formula & functional & remark & hole barrier [eV] \\
\hline
largely disordered Hf3Be/HfO2, with 7 O/nm² at the interface & r²SCAN with HSE06 band edges & a learned potential made the glass; doubtful & 4.578 \\
AlHf/SiO2 & r²SCAN with HSE06 band edges & a learned potential made the glass; doubtful & 5.301 \\
4H-SiC with a Zr0.6Sc0.4O1.8 overlayer & r²SCAN with hybrid band edges & a learned potential made the glass & 2.12 \\
GaN with a Ti0.9Ta0.1O2.05 overlayer & r²SCAN with hybrid band edges & a learned potential made the glass & 0.954 \\
GaN with a Si0.4Ge0.6O2 overlayer & r²SCAN with hybrid band edges & a learned potential made the glass & 2.893 \\
amorphous Ho0.7Si0.3O1.65 on 4H-SiC & r²SCAN with hybrid band edges & a learned potential made the glass; 4f levels left out & 2.19 \\
Zn3Mo/HfO2 & r²SCAN with HSE06 band edges & a learned potential made the glass; doubtful & 4.081 \\
crystalline Ir3Ta/HfO2 & r²SCAN with HSE06 band edges & a learned potential made the glass; doubtful & 3.417 \\
Ru3Ta/HfSiO4 & r²SCAN with HSE06 band edges & a learned potential made the glass; doubtful & 4.246 \\
GaN with a La0.7Mg0.3O1.35 overlayer & r²SCAN with hybrid band edges & a learned potential made the glass & 0.594 \\
crystalline Hf3MoC4/HfO2, with 4.5 O/nm² at the interface & r²SCAN with HSE06 band edges & a learned potential made the glass; doubtful & 4.091 \\
Mn3Mg/SiO2 & r²SCAN with HSE06 band edges & a learned potential made the glass; doubtful & 5.764 \\
BeMo/ZrO2 & r²SCAN with HSE06 band edges & a learned potential made the glass; doubtful & 4.02 \\
largely disordered LuOs/HfO2, with 4.5 O/nm² at the interface & r²SCAN with HSE06 band edges & a learned potential made the glass; doubtful & 4.569 \\
crystalline W3ZrN4/Al2O3 & r²SCAN with HSE06 band edges & a learned potential made the glass; doubtful & 3.767 \\
crystalline ZrAlN2 on amorphous ZrO2 with 2 O/nm² between them & r²SCAN with HSE06 band edges & a learned potential made the glass; doubtful & 4.333 \\
largely disordered PbPd on amorphous HfSiO4 with 4.5 O/nm² between them & r²SCAN with HSE06 band edges & a learned potential made the glass; doubtful & 3.457 \\
Pb3In/Al2O3 & r²SCAN with HSE06 band edges & a learned potential made the glass; doubtful & 4.388 \\
Zr3Co on amorphous ZrO2 & r²SCAN with HSE06 band edges & a learned potential made the glass; doubtful & 4.228 \\
crystalline W3YN4/HfO2, with 7 O/nm² at the interface & r²SCAN with HSE06 band edges & a learned potential made the glass; doubtful & 3.148 \\
TiW/ZrO2 & r²SCAN with HSE06 band edges & a learned potential made the glass; doubtful & 4.191 \\
Mn3Ir on amorphous SiO2 & r²SCAN with HSE06 band edges & a learned potential made the glass; doubtful & 4.631 \\
crystalline Nb3MoC4/ZrO2, with 2 O/nm² at the interface & r²SCAN with HSE06 band edges & a learned potential made the glass; doubtful & 3.067 \\
CrSi3/Al2O3 & r²SCAN with HSE06 band edges & a learned potential made the glass; doubtful & 4.141 \\